Ag$_2$GeS$_3$ [No. 9] / DFT-r2SCAN (remark: doubtful: it includes the strain energy of another functional's geometry) / formation enthalpy -0.29 eV/atom; vs experiment: Ag2GeS3 (Cmc21): formation enthalpy -198 kJ/mol (298 K, EMF)
Mo$_2$ZrSiC$_4$ [No. 156] / DFT-HSE06 / calculated bandgap 0.00 eV
Ag$_2$GeSTe$_2$ [No. 36], uniaxially strained by -0.8% along [100] / DFT-PBEsol / reflectivity at 589 nm 29.84 % / refractive index at 589 nm 2.905 / extinction coefficient k at 589 nm 1.146 / refractive index at 193 nm 1.524 / extinction coefficient k at 193 nm 1.933
ordered Cd$_{0.5}$Zn$_{0.5}$CuO$_2$ [No. 25], lattice parameters set to MgCu$_2$ZnO$_4$ values / PBEsol+DMFT / largest persistent d-electron local moment in the paramagnet 0.829 μB / maximum equal-time d-shell moment 0.934 μB